Computed values

Zn12Pd3Ni (space group P4/mmm, #123); r2SCAN; plasma frequency 8.15 eV; rms Fermi velocity 11.0 ×10⁵ m/s; resistivity times mean free path 8.29 ×10⁻¹⁶ Ω m²; lowest plasma frequency 7.96 eV; highest plasma frequency 8.25 eV; resistivity times mean free path along best axis 8.04 ×10⁻¹⁶ Ω m²
IrCa3Sr (space group C2/m, #12); r2SCAN; shear modulus 16.5 GPa; Young's modulus 41.2 GPa; Poisson ratio 0.25; density 3.75 g/cm³; hydrostatic bulk modulus 26.4 GPa; universal anisotropy index 0.30
Bi2Au4Ba (space group I4/mmm, #139); r2SCAN+rVV10; mean Bader basin volume (Ba) 25.6 Å³; mean Bader basin volume (Au) 24.8 Å³; mean Bader basin volume (Bi) 24.7 Å³
NaGdTeS (space group R3m); r2SCAN+rVV10; nearest neighbours (Gd–S) 2.80 Å; nearest neighbours (Na–S) 3.00 Å; nearest neighbours (Gd–Te) 3.08 Å
Ag2LaO4 (space group I4_1/a, #88); HSE06; sizes of the largest moments within atomic spheres (Ag) 0.46 μB; sizes of the largest moments within atomic spheres (O) 0.13 μB
Ba5Re3O18N (space group P6_3cm, #185); r2SCAN; field gradient Vzz (Re) 42.4 ×10²¹ V/m²; field gradient's asymmetry (Re) 0.09; quadrupole coupling size (Re) 1987 MHz; highest NQR line (Re) 595 MHz; field gradient Vzz (N) 0.53 ×10²¹ V/m²; field gradient's asymmetry (N) 0.00
CoMg23Y6 (space group Fm-3m, #225); r2SCAN; mean Bader basin volume (Y) 21.3 Å³; mean Bader basin volume (Mg) 24.6 Å³; mean Bader basin volume (Co) 34.5 Å³
SrCaSb (space group I4/mmm); r2SCAN+rVV10 shifted to the HSE06 gap; refractive index at long wavelengths 3.26; electronic permittivity 10.6; refractive index at 589 nm 2.67; birefringence at long wavelengths 0.076; birefringence at 589 nm 0.883; onset of direct absorption at 1 per μm 0.75 eV
CsRb2KTe2O6 (space group P321, #150); r2SCAN; gap slope with pressure -20.8 meV/GPa; computed gap slope with log volume 0.47 eV; computed least direct gap slope with log volume 0.41 eV; hydrostatic bulk modulus 22.7 GPa
AuPt3Sr2Sb4 (space group P-4m2, #115); r2SCAN; states at Fermi level with spin-orbit coupling 0.35 per eV per atom
HgI2Cl (space group P1, #1); r2SCAN+rVV10; electrons per atom (filled shells, Hg 5d) 9.9; band centre from the valence band top (filled shells, Hg 5d) -6.23 eV; electrons per atom (filled shells, I 5p) 5.2; band centre from the valence band top (filled shells, I 5p) -1.67 eV; electrons per atom (filled shells, Cl 3p) 5.5; band centre from the valence band top (filled shells, Cl 3p) -2.25 eV
RbInO2 (space group R-3m); r2SCAN + spin-orbit coupling; valence spin splitting 0.00 meV; valence spin splitting coefficient α 0.00 eV Å; conduction spin splitting 0.00 meV; conduction spin splitting coefficient α 0.00 eV Å